Calculated properties

Compound	Symmetry	Case	Method	Maximum distance from Cu to its first-shell neighbors [Å]	Strain along the (001) plane normal [%]
Na3CuO2	Ibam	-2.4% biaxial strain in the (001) plane	GGA-PBEsol	1.854	1.660
BaCuF4	Cmc21	+1.5% biaxial strain in the (001) plane	GGA-PBE	2.183	-1.780